{"compound": "Li₅Mg₃O₄₈RbSi₁₆V₄", "space_group": "P-1, no. 2", "method": "DFT-r2SCAN", "enthalpy of formation [eV/atom]": -2.87}
{"compound": "Al₄CsLiSb₂Te₄", "space_group": "P1, no. 1", "method": "optB86b-vdW", "enthalpy of formation [eV/atom]": -0.56}
{"compound": "Ti5TaW3", "space_group": "P31m", "method": "DFT-r2SCAN", "enthalpy of formation [eV/atom]": 0.00}
{"compound": "GaN₄PZn₂", "space_group": "P2₁, no. 4", "method": "DFT-r2SCAN", "enthalpy of formation [eV/atom]": -0.60}
{"compound": "Sc₁₁Ti₁₃N₂₂ (scandium titanium nitride)", "space_group": "C2/m, no. 12", "method": "DFT-r2SCAN", "enthalpy of formation [eV/atom]": -2.00}
{"compound": "GdV₃O₆ (gadolinium vanadium oxide)", "space_group": "Pnma, no. 62", "method": "DFT-r2SCAN", "enthalpy of formation [eV/atom]": -2.94}
{"compound": "BaCo₈Mn₃Sb₂Sn₃", "space_group": "P4/mmm, no. 123", "method": "DFT-r2SCAN", "enthalpy of formation [eV/atom]": -0.19}
{"compound": "wurtzite beryllium telluride", "method": "HSE06+D3", "enthalpy of formation [eV/atom]": -0.44}
{"compound": "Ca₃GeS₄", "space_group": "Pmmn, no. 59", "method": "DFT-HSE06", "enthalpy of formation [eV/atom]": -1.75}
{"compound": "Mo₂S₂Sb", "space_group": "P2₁/m, no. 11", "method": "DFT-r2SCAN", "enthalpy of formation [eV/atom]": -0.61}
{"compound": "ZrNb₂C₂ (zirconium niobium carbide)", "space_group": "C2/m, no. 12", "method": "DFT-r2SCAN", "enthalpy of formation [eV/atom]": -0.70}
{"compound": "NaGdRu3Si2As", "space_group": "P4/nmm", "method": "DFT-r2SCAN", "enthalpy of formation [eV/atom]": -0.77}
{"compound": "AgInS₂Se₂Zr", "space_group": "Imma, no. 74", "method": "DFT-r2SCAN", "enthalpy of formation [eV/atom]": -0.99}
{"compound": "GeLi₂MgS₄", "space_group": "I-4, no. 82", "method": "DFT-r2SCAN", "enthalpy of formation [eV/atom]": -1.20}
{"compound": "PbBi₃Te₆ (lead bismuth telluride)", "space_group": "R-3m, no. 166", "method": "r2SCAN+rVV10", "enthalpy of formation [eV/atom]": -0.25}
{"compound": "RbBaTaNb4O9", "space_group": "P4mm", "method": "DFT-r2SCAN", "enthalpy of formation [eV/atom]": -2.70}
{"compound": "NaTi3Ru2IrAlBi", "space_group": "I-4m2", "method": "DFT-r2SCAN", "enthalpy of formation [eV/atom]": -0.75}
{"compound": "copper(I) sulfide", "space_group": "P2₁, no. 4", "method": "r2SCAN+rVV10", "enthalpy of formation [eV/atom]": -0.20, "experiment": "Cu2S (phase not stated): formation enthalpy -82.01 kJ/mol (298 K)"}
{"compound": "Nb8O9N7", "space_group": "P1", "method": "DFT-r2SCAN", "enthalpy of formation [eV/atom]": -2.09}
{"compound": "Hf₇Nb₂N₉ (hafnium niobium nitride)", "space_group": "I4mm, no. 107", "method": "DFT-r2SCAN", "enthalpy of formation [eV/atom]": -1.76}
{"compound": "Ni6IrAl6Si2", "space_group": "R-3m", "method": "DFT-r2SCAN", "enthalpy of formation [eV/atom]": -0.63}
{"compound": "HfSe3", "space_group": "P21/m", "method": "r2SCAN+rVV10", "enthalpy of formation [eV/atom]": -1.18}
{"compound": "Mg₂Ti₉N₁₀ (magnesium titanium nitride)", "space_group": "P-3m1, no. 164", "method": "DFT-r2SCAN", "enthalpy of formation [eV/atom]": -1.77}
{"compound": "BeReON2H", "space_group": "Pm", "method": "r2SCAN+rVV10", "enthalpy of formation [eV/atom]": -1.17}
{"compound": "ZrTiWN₄ (zirconium titanium tungsten nitride)", "space_group": "P2/m, no. 10", "method": "DFT-r2SCAN", "enthalpy of formation [eV/atom]": -1.22}
{"compound": "Ni₈OSe₁₅", "space_group": "P1, no. 1", "method": "DFT-r2SCAN", "enthalpy of formation [eV/atom]": -0.32}
{"compound": "zinc disulfide", "space_group": "P-42₁m, no. 113", "method": "DFT-HSE06", "enthalpy of formation [eV/atom]": -0.50}
{"compound": "GeO₆Sr₂Zr", "space_group": "I4/m, no. 87", "method": "SCAN", "enthalpy of formation [eV/atom]": -3.06}
{"compound": "CsC₅ (cesium carbide)", "space_group": "C2/c, no. 15", "method": "r2SCAN+rVV10", "enthalpy of formation [eV/atom]": -0.06}
{"compound": "B₂C₄KN₂", "space_group": "P-6m2, no. 187", "method": "DFT-r2SCAN", "enthalpy of formation [eV/atom]": -0.61}
{"compound": "Co₂O₃₅Sc₂Sr₁₅Ti₆", "space_group": "P-1, no. 2", "method": "DFT-r2SCAN", "enthalpy of formation [eV/atom]": -3.10}
{"compound": "CuSc₅S₈ (copper scandium sulfide)", "space_group": "F-43m, no. 216", "method": "DFT-r2SCAN", "enthalpy of formation [eV/atom]": -1.96}